Calculations on the band of the Si-O stretch of OH bonded to Mo and Si (mixed with the motion of the slab's own bonds; one mode per cell) at the reacting site before the step O-H* + O-MoCl4* → (O)2MoCl3* + HCl (earlier: MoCl5 binds at O-H and loses Cl as HCl) on a-SiO2 (4.1 OH/nm²) (simulation cell of 1.5 nm²) with r2SCAN+rVV10 (remark: not checked against measurements; one small patch, and a learned potential made the glass; less sure, as it couples to atoms that were held) yield an infrared intensity (per cell, field normal to the surface) of 74 km/mol. Calculations on the band of the rock of SiH2 bonded to two Si (mixed with the wag of H bonded to two Si; motion of the slab's own bonds; one mode per cell) at the reacting site after the step Si2H6(g) → Si2H5* + H* (at the two atoms of one dimer (bare Si and bare Si)) on clean Si(001)-(2×1) surface (simulation cell of 2.4 nm²) with rev-vdW-DF2 (remark: not checked against measurements; the product may have lower forms) yield an infrared intensity (per cell, field normal to the surface) of 1.8 km/mol.